{"formula": "tantalum(V) oxide", "sg": "I4/mmm", "xc": "LDA", "remark": "doubtful: it includes the strain energy of another functional's geometry", "relative energy vs. the Pmmn polymorph [meV atom⁻¹]": 182.8}